[r²SCAN-D4//ωB97X-D3(BJ)] the gas-phase dissociative electron attachment e⁻ + Bi(SH) → Bi⁻ + SH (remark: not checked against measurements): 0 K thermochemical limit for the reaction = 1.19 eV
[B2GP-PLYP-D3(BJ)//ωB97X-D3(BJ)] the gas-phase dissociative ionization e⁻ + Cu(nacnac)(NH3) → Cu(nacnac) + NH3⁺ + 2 e⁻, nacnac: N,N'-dimethyl-2,4-pentanediiminato (remark: not checked against measurements): 0 K thermochemical limit for the reaction = 10.77 eV
[B2GP-PLYP-D3(BJ)//ωB97X-D3(BJ)] dissociative electron capture by gaseous MoO₂(NH₂)₂ to give MoO(NH₂)₂⁻ and atomic oxygen (remark: not checked against measurements): 0 K thermochemical limit for the reaction = 6.07 eV
[B2GP-PLYP-D3(BJ)//ωB97X-D3(BJ)] e + Si(GeH₃)Cl₃ → GeH₃ + SiCl₃+ + 2e (dissociative ionization, gas phase) (remark: not checked against measurements): 0 K thermochemical limit for the reaction = 11.02 eV
[CCSD(T)//ωB97X-D3(BJ)] gas-phase dissociative electron attachment e⁻ + H2 → H⁻ + H, parent molecule: hydrogen (remark: not checked against measurements): 0 K thermochemical limit for the reaction = 3.71 eV
[B2GP-PLYP-D3(BJ)//ωB97X-D3(BJ)] gas-phase electron-impact dissociative ionization e + SbOF₃ → SbOF₂⁺ + F + 2e (remark: not checked against measurements; a ground state's spin is unsure): 0 K thermochemical limit for the reaction = 14.82 eV
[ωB97M-V//ωB97X-D3(BJ)] the gas-phase dissociative electron attachment e⁻ + RhCp(CO)(SMe2) → RhCp(SMe2)⁻ + CO (remark: not checked against measurements; far from the other functionals): 0 K thermochemical limit for the reaction = 1.53 eV
[r²SCAN-D4//ωB97X-D3(BJ)] gas-phase dissociative ionization e⁻ + Al(SiMe3)Cl2 → Al(SiMe3)Cl + Cl⁺ + 2 e⁻ (remark: not checked against measurements): 0 K thermochemical limit for the reaction = 17.97 eV
[r²SCAN-D4//ωB97X-D3(BJ)] gas-phase ion-pair dissociation e⁻ + ReO₂Cl₃ → ReOCl₃⁺ + O⁻ + e⁻ (remark: not checked against measurements): 0 K thermochemical limit for the reaction = 12.05 eV
[B2GP-PLYP-D3(BJ)//ωB97X-D3(BJ)] gas-phase ion-pair formation e⁻ + CNMe → CH2NC⁺ + H⁻ + e⁻, parent molecule: methyl isocyanide (remark: not checked against measurements): 0 K thermochemical limit for the reaction = 12.87 eV
[B2GP-PLYP-D3(BJ)//ωB97X-D3(BJ)] gas-phase dissociative electron attachment e⁻ + Si(iBu)F3 → Si(iBu)F2 + F⁻ (remark: not checked against measurements): 0 K thermochemical limit for the reaction = 3.64 eV
[B2GP-PLYP-D3(BJ)//ωB97X-D3(BJ)] gas-phase dissociative electron attachment e⁻ + chd → C6H7 (SMILES [CH]1C=CC=CC1) + H⁻, parent molecule: 1,3-cyclohexadiene (remark: not checked against measurements; spin-contaminated): 0 K thermochemical limit for the reaction = 2.66 eV